DFT results

## beta-Si3N4, niobium at the silicon position (Nb_Si), charge -1, spin 1, about Cs symmetry, nucleus: N with 2 Si at 1.66 to 1.67 Å and 1 Nb at 2.02 Å, 2.02 Å from the atom with the most spin, mean of 2 alike
DD-PBE0 on HSE06 geometries results
a_iso(¹⁴N): -2.03 MHz
dipolar hyperfine coupling T of ¹⁴N (A∥ = A_iso + 2T): 1.23 MHz
¹⁴N nuclear quadrupole coupling constant: 1.32 MHz
site spin magnetisation (Voronoi-cell integration): 0.089 electrons

## wurtzite AlN (P63mc), Hg on Al's site, charge +1, spin 1, about Cs symmetry, nucleus: N with 3 Al at 1.89 to 1.92 Å and 1 Hg at 2.26 Å, with the most spin, mean of 2 alike
DD-PBE0 on HSE06 geometries results
a_iso(¹⁴N): 6.80 MHz
dipolar hyperfine coupling T of ¹⁴N (A∥ = A_iso + 2T): 13.1 MHz
¹⁴N nuclear quadrupole coupling constant: 5.48 MHz
site spin magnetisation (Voronoi-cell integration): 0.547 electrons

## h-BN, magnesium-magnesium pair (Mg_B–Mg_B), at the measured lattice, charge -1, spin 1/2, about C1 symmetry, nucleus: N with 3 B at 1.42 to 1.47 Å, 2.45 Å from the atom with the most spin
r²SCAN on HSE06 geometries results
remark: this charge is never the stable one; in a test radical the isotropic part was over 25% off the all-electron value
a_iso(¹⁴N): 9.61 MHz
dipolar hyperfine coupling T of ¹⁴N (A∥ = A_iso + 2T): 2.15 MHz

## GaN, cadmium-lithium pair (Cd_Ga–Li_i), charge +1, spin 1/2, about Cs symmetry, nucleus: N with 4 Ga at 1.94 to 1.95 Å, 2.98 Å from the atom with the most spin, mean of 2 alike
HSE06 hybrid DFT results
a_iso(¹⁴N): 2.75 MHz
dipolar hyperfine coupling T of ¹⁴N (A∥ = A_iso + 2T): 3.55 MHz
¹⁴N nuclear quadrupole coupling constant: 0.42 MHz
asymmetry parameter of the electric-field-gradient (EFG) tensor: 0.11
site spin magnetisation (Voronoi-cell integration): 0.064 electrons
net s-electron spin within the atom's projector augmented-wave sphere: 0.002 electrons

## Si2N2O (Cmc21), Al on Si's site next to F on O's site, charge -1, spin 1/2, about C1 symmetry, nucleus: N with 2 Si at 1.69 to 1.70 Å and 1 Al at 1.87 Å, 3.72 Å from the atom with the most spin
PBEsol on HSE06 geometries results
remark: this charge is never the stable one
a_iso(¹⁴N): 18.2 MHz
dipolar hyperfine coupling T of ¹⁴N (A∥ = A_iso + 2T): 1.50 MHz
¹⁴N nuclear quadrupole coupling constant: -1.73 MHz
site spin magnetisation (Voronoi-cell integration): 0.041 electrons